I41md TaP(001) on P42/mmc PtS(101) / r²SCAN+rVV10 with HSE06 band edges (remark: this method failed a lab check: a barrier's change between two metals on one substrate) / barrier height Φ<sub>Bn</sub> 0.61 eV / barrier height Φ<sub>Bp</sub> 0.95 eV
palladium silicide (0001) on a SrN<sub>2</sub>O<sub>6</sub>(111) substrate / r²SCAN+rVV10 with HSE06 band edges (remark: this method failed a lab check: a barrier's change between two metals on one substrate) / barrier height Φ<sub>Bn</sub> 0.72 eV / barrier height Φ<sub>Bp</sub> 5.06 eV
bismuth(0001) deposited on titanium dioxide (101) (rutile type) / r²SCAN+rVV10 with HSE06 band edges / barrier height Φ<sub>Bn</sub> 0.48 eV
lead(111) deposited on hafnium oxide (001) (baddeleyite type) / r²SCAN+rVV10 with HSE06 band edges / barrier height Φ<sub>Bn</sub> 1.51 eV
PdPb2 on GaN(0001) / r²SCAN with HSE06 band edges (remark: this method failed its lab check) / barrier height Φ<sub>Bn</sub> 0.90 eV / barrier height Φ<sub>Bp</sub> 2.26 eV
C49-TiSi<sub>2</sub>(021)/Si(110):H_i (interface site), 1.19 x 10^14 cm^-2 / HSE06 (remark: an idealized interface; the same calculation in r2SCAN failed its lab check) / electron SBH 0.45 eV / valence-band Schottky barrier 0.70 eV
β-Ga<sub>2</sub>O<sub>3</sub>(001) with a dimolybdenum boride overlayer / r²SCAN with HSE06 band edges (remark: this method failed its lab check) / barrier height Φ<sub>Bn</sub> 0.41 eV / barrier height Φ<sub>Bp</sub> 3.77 eV
Rh(111) on La2O3(0001) (A-type sesquioxide structure) / r²SCAN+rVV10 with HSE06 band edges / barrier height Φ<sub>Bn</sub> 2.84 eV